When the (100) surface of TiNbO4 (Pmma) (5.8 Å film) is calculated with r2SCAN+D3(BJ) (remark: doubtful: the gap is so narrow that the bands may be crossed or inverted), the calculated bandgap energy is 0.10 eV.

We ran DFT-PBEsol on monoclinic K₃RbAuBr₂Cl (Pm) and found that its G_VRH is 7.47 GPa, its Young's modulus (Voigt–Reuss–Hill average) is 19.19 GPa, its highest Γ-point phonon frequency of the simulation cell is 140.4 cm-1, its mixing energy relative to Rb₄AuBr₂Cl and K₄AuBr₂Cl in the P2/m structure is 1.491 meV per atom, its isotropic Poisson ratio (VRH) is 0.285 and its aggregate compressional wave velocity V_P is 2.670 km s⁻¹.